formula; space group; functional; net moment [μB per atom]
RhPt2Zn; I4/mmm; optPBE-vdW; 0.11